Simulation summary

With HSEsol, we obtain for Sr2Sb2O7 [Fd-3m] an atomic volume of 13.1 Å³/atom.
Calculations on Ca7SnGe12O32 [Cm] with DFT-HSE06 yield a formation energy of -2.11 eV atom⁻¹.
With DFT-HSE06, we obtain for orthorhombic ZnAl2SiAs4 [#31] a computed bandgap of 1.93 eV.
With DFT-r2SCAN, we obtain for tetragonal molybdenum gold silicide Mo3Au2Si4 [#139] a ρ of 10.06 g/cm3, a cohesive energy of 4.90 eV atom⁻¹ and a density of states at the Fermi energy of 0.579 per eV per atom.